DFT results

With DFT-PBEsol, we obtain for the Pt₄NiCu₄(001) surface [I4/mmm, no. 139] (3.7 Å film) an E_surf of 2.14 J/m^2.

Calculations on the RuIr₃(101̄1) surface [P6₃/mmc, no. 194] (9.6 Å film) with r²SCAN+SOC yield an E_surf of 2.91 J/m^2.

Calculations on the Ti₂NbGe₆(001) surface [C222, no. 21] (13.5 Å film) with DFT (r2SCAN) yield an E_surf of 1.68 J/m^2.

With DFT-PBEsol, we obtain for the (001) surface of Zr2Sn [Pnma] (9.1 Å film) an E_surf of 1.86 J/m^2.

Calculations on the BaIrPtGa₂(100) surface [P4/nmm, no. 129] (10.9 Å film) with DFT (r2SCAN) yield an E_surf of 1.05 J/m^2.

Calculations on the (10-10) surface of Mg2Ni3In [P63/mmc] (8.8 Å film) with hybrid DFT (HSE06) (remark: doubtful: it includes the strain energy of another functional's geometry) yield an E_surf of 1.36 J/m^2.

Calculations on the (001) surface of Sc3BiTe2 [Immm] (18.6 Å film) with DFT (LDA) (remark: doubtful: it includes the strain energy of another functional's geometry) yield an E_surf of 0.87 J/m^2.

With DFT-PBEsol, we obtain for the CaNiGe(100) surface [P4/nmm, no. 129] (10.3 Å film) an E_surf of 1.03 J/m^2.